low-density amorphous structure of InGaZnO4 at 4.75 grams per cubic centimetre, Zn atom (bonded to 4 O; 2.89 Å from the defect) at interstitial H (charge -1; as a hydroxyl; nearest metals Ga at 2.5 Å, Zn at 2.5 Å, Ga at 2.9 Å, Zn at 2.9 Å and Zn at 3.2 Å) by HSE06 on r2SCAN geometries (remark: such values missed their lab check; a learned potential made the glass; metals trap two of the electrons, and in HSE06 such forms are almost never as stable as charge +1; includes a lasting rearrangement of the glass) => ⁶⁷Zn quadrupole coupling C_Q (eQV_zz/h) 21.2 MHz